First-principles data

GGA-PBE predicts that W₂MoSi₆ [No. 21] ((001) biaxial strain, ε = +1%) has a lowest zone-center optical phonon frequency (negative if imaginary) of 149.8 cm-1.
SevenNet-l3i5 (machine-learned potential) gives Mg₄HfSnO₈ [No. 10] a formation energy of -2.6 eV per atom.